1. InTiAlP3 (indium titanium aluminum phosphide) (P3m1, #156): PET-OMat-S (machine-learned potential) bulk modulus 70 GPa
2. intermetallic TaW2Cu (F-43m, #216): PET-OMAD-S (machine-learned potential) bulk modulus 230 GPa
3. intermetallic Ru2CuAl (Pmm2, #25): PBEsol bulk modulus 228 GPa
4. intermetallic CuAl5 (P2/m, #10): r2SCAN bulk modulus 101 GPa
5. TaTiGe2Si2 (F222): PET-MAD-S 1.6 (machine-learned potential) bulk modulus 141 GPa
6. Hf2Li (I4/mmm): PET-OMat-S (machine-learned potential) bulk modulus 42 GPa
7. MoSi2-type Hf2Cu (I4/mmm): PET-OMAD-S (machine-learned potential) bulk modulus 113 GPa
8. CsBr (cesium bromide) (Pm-3m, #221), lattice parameters set to CsCl values: PBEsol bulk modulus 29 GPa [experiment: unstrained CsBr (B2 (CsCl-type), Pm-3m): bulk modulus = 15.7 GPa]